Computed values

α-quartz SiO2(10-10) with 7.6 × 10¹⁴ vicinal silanols cm⁻², etch step (*O)2SiF2 + HF(g) + HF(g) → (*O)SiF3 + *OH + HF(g) (HF breaking the Si-O back bond, with a second HF as the proton's relay; once the site has reacted with 1 HF), 1.31 nm² cell / RPBE//r2SCAN+rVV10 (remark: not checked against measurements) / co-adsorption energy of both molecules before reaction (negative if bound) -0.84 eV / reaction energy (from the separated reactants to the separated products) 0.30 eV / reaction energy (from the separated reactants to the separated products, at the best site found) -0.35 eV / reaction energy (from the separated reactants to the adsorbed products, before desorption) 0.40 eV